{"compound": "TiN(111) with θ(O) = 1 at the next N sites and θ(H) = 1/3 on top of the O", "system": "full inhibitor layer of 3-hexyne (bound by hexyne + H* → C6H11*), grafting density 3.1 molecules/nm², 1.62 nm² simulation cell", "method": "r2SCAN+rVV10", "mean length of the C-O bonds to the surface [Å]": 1.41, "mean Bader charge of a molecule's largest adsorbed fragment [e]": 0.61, "change in the cell's dipole moment from the uninhibited surface (positive if its positive end points outward) [e Å]": 0.02}
{"compound": "amorphous HfO2 with 6.7 OH per nm²", "system": "reaction [C6H4N3]* + Hf(NMe2)4 → NMe2* + [C6H4N3]Hf(NMe2)3* (Hf(NMe2)4 = tetrakis(dimethylamido)hafnium) at a full inhibitor layer of benzotriazole (bound by benzotriazole + OH* → C6H4N3* + H2O; 4.2 per nm²), less one molecule per cell,, 1.19 nm² cell, gas at 10 Pa", "method": "transition-state theory on optB88-vdW//r2SCAN+rVV10", "remark": "not checked against measurements; from a constrained structure, not a true saddle; in the adsorbed product the ligand only bridges to the surface; one patch of a glass that a learned potential made; the product can fall back, so it assumes a further step that takes 1 s; the top is only an upper limit; the top may be a constrained point on the way into the layer; the top of the way in, as none of the reaction's own was located; with estimated vibrations", "log10 of the net rate per site in s⁻¹, ignoring competing reactions (150 °C)": -10.0, "log10 of the net rate per site in s⁻¹, ignoring competing reactions (250 °C)": -10.4, "log10 of the net rate per site in s⁻¹, ignoring competing reactions (350 °C)": -12.0}
{"compound": "a-SiO2 (4.1 OH/nm²)", "system": "reaction OH* + Si(nBu)(OH)3 → C4H11O3Si* + H2O (Si(nBu)(OH)3 = butyltrihydroxysilane), at a gas pressure of 10 Pa, in a 1.45 nm² simulation cell", "method": "transition-state theory on HSE06-D3(BJ)//r2SCAN+rVV10", "remark": "r2SCAN+rVV10 missed its lab check on sticking probabilities; a higher saddle may lie on the way; one patch of a glass that a learned potential made; the adsorbed and transition states count from slightly different forms of the surface; the reference surface relaxed to a lower form; the slab has a lower form", "log10 of the net rate per site in s⁻¹, ignoring competing reactions (150 °C)": -4.7, "log10 of the net rate per site in s⁻¹, ignoring competing reactions (250 °C)": -4.2, "log10 of the net rate per site in s⁻¹, ignoring competing reactions (350 °C)": -4.2, "log10 of the net rate per site in s⁻¹, ignoring competing reactions (450 °C)": -4.2}
{"compound": "bare W(110)", "system": "reaction [C4H9S]* + SiH2(NEt2)2 → NEt2* + [C4H9S]SiH2(NEt2) (SiH2(NEt2)2 = bis(diethylamino)silane) at a full inhibitor layer of butanethiol (bound by BuSH → C4H9S* + ½ H2; 6.1 per nm²), less one molecule per cell,, 1.48 nm² cell, gas at 10 Pa", "method": "transition-state theory on optB88-vdW//r2SCAN+rVV10", "remark": "not checked against measurements; from a constrained structure, not a true saddle; the final products' energy is unknown; the reference layer relaxed to a lower form; with estimated vibrations", "log10 of the net rate per site in s⁻¹, ignoring competing reactions (150 °C)": -49.2, "log10 of the net rate per site in s⁻¹, ignoring competing reactions (250 °C)": -40.5, "log10 of the net rate per site in s⁻¹, ignoring competing reactions (350 °C)": -34.5}
{"compound": "clean Ru(0001) surface", "system": "bis(ethylcyclopentadienyl)ruthenium adsorbed on a full inhibitor layer of benzoic acid (bound by PhCOOH → C7H5O2* + ½ H2; 1.9 per nm²), simulation cell cross-section 1.57 nm²", "method": "transition-state theory on r2SCAN+rVV10", "remark": "not checked against measurements; with estimated vibrations", "Arrhenius activation energy of molecular desorption (250 °C) [eV]": 0.85, "log10 of the prefactor of molecular desorption in s⁻¹ (250 °C)": 18.2, "log10 of the rate constant of molecular desorption in s⁻¹ (150 °C)": 8.1, "log10 of the rate constant of molecular desorption in s⁻¹ (250 °C)": 10.1, "log10 of the rate constant of molecular desorption in s⁻¹ (350 °C)": 11.4}
{"compound": "bare Cu(110)", "system": "tricarbonyl(trimethylenemethane)ruthenium adsorbed on a full inhibitor layer of aniline (bound by aniline → C6H6N* + ½ H2; 3.7 per nm²), less one molecule per cell,, 1.08 nm² cell", "method": "transition-state theory on optB88-vdW//r2SCAN+rVV10", "remark": "not checked against measurements; with estimated vibrations", "Arrhenius activation energy of molecular desorption (250 °C) [eV]": 0.74, "log10 of the rate constant of molecular desorption in s⁻¹ (150 °C)": 8.7, "log10 of the rate constant of molecular desorption in s⁻¹ (250 °C)": 10.4, "log10 of the rate constant of molecular desorption in s⁻¹ (350 °C)": 11.5}